Simulation summary

compound  symmetry  system  method  remark  highest zone-center phonon [cm⁻¹]
LaCu2InO4  P-3m1  -3% biaxial strain in the (0001) plane  SevenNet-0 (machine-learned potential)  without LO-TO splitting  757
C49 HfSi2  Cmcm  +1.5% biaxial strain in the (010) plane, other dimensions held  PBEsol  without LO-TO splitting  420
orthorhombic ZnSbSe  Pmn21  -  PET-OMat-S (machine-learned potential)  doubtful: it relaxed to a cell whose proportions differ from the given one's by over 8%; without LO-TO splitting  192
cubic SnF3  Fm-3m  -  r²SCAN  without LO-TO splitting  566